Computed values

a-InGaZnO₄ cooled at a rate of 3 × 10¹² K/s, O atom (bonded to 1 In, 1 Ga and 1 Zn; 2.88 Å from the defect) at an O vacancy holding two H (charge +2; as one H on metal and a hydroxyl; the missing O was bonded to 2 In, 1 Ga and 1 Zn; nearest metals Ga at 1.9 Å, Zn at 2.1 Å, In at 2.3 Å, In at 2.5 Å and Zn at 3.3 Å) / LAK on r²SCAN geometries (remark: such values missed their lab check; a learned potential made the glass; the sign means little, as η is near 1) / oxygen-17 quadrupolar coupling C_Q 5.03 MHz